Simulation summary

silicon carbodiimide nitride (No. 41), magnesium substitutional on carbon / DFT (r2SCAN) (remark: this charge state isn't settled) / Bader charge of the Mg atom (defect charge +3) 1.75 e / Bader charge of the Mg atom (defect charge +2) 1.75 e / Bader charge of the Mg atom (defect charge +1) 1.75 e / Bader charge of the Mg atom (defect charge -1) 1.72 e / Bader charge of the Mg atom (defect charge -2) 1.70 e